Computed values

Crystal & Space group & System & Functional & on-site force constant of B along the softest direction [eV/Å²] & on-site IFC of B (intermediate axis) [eV/Å²] & on-site spring constant k$_{max}$ of boron in the direction of greatest stiffness [eV/Å²] \\
\hline
MgO & Fm-3m & B on Mg's site, neutral, 1 unpaired electron, B relaxed off the site & HSE06 & 18.9 & 18.9 & 19.5 \\